First-principles data

Calculations on ScInSSe [R3m] with SevenNet-0 (machine-learned potential) (remark: without LO-TO splitting) yield a maximum zone-center phonon frequency (no LO-TO splitting) of 258 1/cm.